{"formula": "α-quartz SiO2(10-10) with 7.6 vicinal silanols per nm²", "case": "O atom (bonded to O and Si of the surface) of reacted atomic O (turned into HO2 (with OH from the slab, on Si)), coverage 0.76 per nm²", "xc": "r²SCAN on r²SCAN+rVV10 geometries", "remark": "other products may be lower", "Bader charge on O in the ground state [e]": -0.82}
{"formula": "F on O's site in amorphous In-Zn oxide (In:Zn = 1:2)", "case": "at an O site originally bonded to Zn at 1.93 Å, Zn at 2.07 Å, Zn at 2.07 Å, Zn at 2.15 Å, Zn at 2.16 Å", "xc": "HSE", "remark": "a learned potential made the glass; not checked against measurements; one site in one model", "Fermi level, counted upwards from the conduction band minimum, at which the ion takes two electrons and parts into a neutral O vacancy and a distant ion (charge +1) [eV]": 0.84}